Computed values

Calculations on the C_N–Hᵢ center in hexagonal BN (at the measured lattice, charge -1, spin 1/2, about C3v symmetry, nucleus: B with 3 N at 1.45 Å, 3.32 Å from the atom with the most spin, mean of 3 alike) with PBEsol on HSE06 geometries (remark: this charge is never the stable one) yield an isotropic ¹¹B hyperfine coupling a of 2.05 MHz, an axial ¹¹B hyperfine coupling b (A∥ = a + 2b) of 1.93 MHz, a quadrupole coupling eQVzz/h of ¹¹B of 3.33 MHz and a net spin on the atom (in its Voronoi cell) of 0.026 electrons.